Simulation summary

DFT (PBEsol) gives KInCl3 in R-3 a C13 of 13.85 GPa, a C33 of 20.62 GPa, a C44 of 6.74 GPa and a Poisson's ratio from the Hill-averaged bulk and shear moduli of 0.359.

DFT (PBEsol) predicts that the Hf-Co-Ag compound Hf4CoAg in P4/mmm has a C13 of 103.6 GPa, a C33 of 178.4 GPa, a C44 of 70.55 GPa, a largest atomic spin magnetic moment of 0.528 μ_B, a Poisson's ratio from the Hill-averaged bulk and shear moduli of 0.304 and an aggregate compressional wave velocity V_P of 4.033 km s⁻¹.

DFT (PBEsol) predicts that the V-Pd-Au compound VPd2Au in R3m has a C13 of 129.2 GPa, a C33 of 303.9 GPa, a C44 of 41.46 GPa, a Poisson's ratio from the Hill-averaged bulk and shear moduli of 0.374, an aggregate compressional wave velocity V_P of 4.532 km s⁻¹ and a polycrystalline transverse sound velocity of 2.031 km s⁻¹.

DFT (PBEsol) gives the Pd-Ni-Cu compound Pd3NiCu2 in P4/mmm a C13 of 189.6 GPa, a C33 of 194.2 GPa, a C44 of 123.1 GPa, a largest atomic spin magnetic moment of 0.874 μ_B and a Poisson's ratio from the Hill-averaged bulk and shear moduli of 0.396.

DFT (PBEsol) gives cobalt zinc silicide (Co2ZnSi) in P4/mmm a C13 of 178.7 GPa, a C33 of 224.0 GPa, a C44 of 137.4 GPa, a Poisson's ratio from the Hill-averaged bulk and shear moduli of 0.305, an aggregate compressional wave velocity V_P of 6.364 km s⁻¹ and a polycrystalline transverse sound velocity of 3.369 km s⁻¹.

DFT (PBEsol) predicts that magnesium gallium telluride (MgGa2Te4) in I-42m has a C13 of 20.49 GPa, a C33 of 36.20 GPa, a C44 of 15.77 GPa, a Poisson's ratio from the Hill-averaged bulk and shear moduli of 0.296, an aggregate compressional wave velocity V_P of 3.137 km s⁻¹ and a polycrystalline transverse sound velocity of 1.689 km s⁻¹.

DFT (PBEsol) predicts that vanadium tungsten oxide (V6WO12) in R-3 has a C13 of 165.4 GPa, a C33 of 362.3 GPa, a C44 of 100.1 GPa, a largest atomic spin magnetic moment of 1.525 μ_B, a Poisson's ratio from the Hill-averaged bulk and shear moduli of 0.347 and an aggregate compressional wave velocity V_P of 7.371 km s⁻¹.

DFT (PBEsol) gives ordered In0.2Ga0.4Al0.4N in I4mm a C13 of 157.5 GPa, a C33 of 271.9 GPa, a C44 of 188.1 GPa, a Poisson's ratio from the Hill-averaged bulk and shear moduli of 0.236, an aggregate compressional wave velocity V_P of 7.825 km s⁻¹ and a polycrystalline transverse sound velocity of 4.600 km s⁻¹.

DFT (PBEsol) gives MgPbSSe in P-6m2 a C13 of 40.62 GPa, a C33 of 134.9 GPa, a C44 of 26.69 GPa, a Poisson's ratio from the Hill-averaged bulk and shear moduli of 0.313, an aggregate compressional wave velocity V_P of 3.939 km s⁻¹ and a polycrystalline transverse sound velocity of 2.055 km s⁻¹.

DFT (PBEsol) gives Sc5MnCu4 in P4/mmm a C13 of 72.04 GPa, a C33 of 131.4 GPa, a C44 of 52.82 GPa, a largest atomic spin magnetic moment of 1.662 μ_B, a Poisson's ratio from the Hill-averaged bulk and shear moduli of 0.312 and an aggregate compressional wave velocity V_P of 5.231 km s⁻¹.

DFT (PBEsol) predicts that the W-Ir-In compound WIr2In in P4/mmm has a C13 of 173.6 GPa, a C33 of 372.0 GPa, a C44 of 102.8 GPa, a Poisson's ratio from the Hill-averaged bulk and shear moduli of 0.301, an aggregate compressional wave velocity V_P of 4.752 km s⁻¹ and a polycrystalline transverse sound velocity of 2.535 km s⁻¹.

DFT (PBEsol) gives ordered Ga0.75Al0.25BN2 in P3m1 a C13 of 103.9 GPa, a C33 of 691.9 GPa, a C44 of 115.5 GPa, a Poisson's ratio from the Hill-averaged bulk and shear moduli of 0.266 and a Vickers hardness (empirical model) of 20.81 GPa.

DFT (PBEsol) predicts that the Co-Ni compound CoNi2 in I4_1/amd has a C13 of 189.1 GPa, a C33 of 330.6 GPa, a C44 of 163.0 GPa, a largest atomic spin magnetic moment of 1.720 μ_B, a Poisson's ratio from the Hill-averaged bulk and shear moduli of 0.284 and an aggregate compressional wave velocity V_P of 6.450 km s⁻¹.

DFT (PBEsol) gives bismuth indium fluoride (BiInF6) in R-3 a C13 of 8.40 GPa, a C33 of 35.13 GPa, a C44 of 20.21 GPa, an aggregate compressional wave velocity V_P of 2.252 km s⁻¹, a polycrystalline transverse sound velocity of 1.605 km s⁻¹ and a θ_D from elastic constants of 195.9 K.

DFT (PBEsol) predicts that SrNiSi2 in R3m has a C13 of 43.95 GPa, a C33 of 110.5 GPa, a C44 of 39.76 GPa, a Poisson's ratio from the Hill-averaged bulk and shear moduli of 0.278, an aggregate compressional wave velocity V_P of 5.686 km s⁻¹ and a polycrystalline transverse sound velocity of 3.155 km s⁻¹.

DFT (PBEsol) gives the Ca-Y-Pt compound CaYPt2 in P4/mmm a C13 of 65.94 GPa, a C33 of 132.2 GPa, a C44 of 40.02 GPa, a Poisson's ratio from the Hill-averaged bulk and shear moduli of 0.315, an aggregate compressional wave velocity V_P of 3.677 km s⁻¹ and a polycrystalline transverse sound velocity of 1.911 km s⁻¹.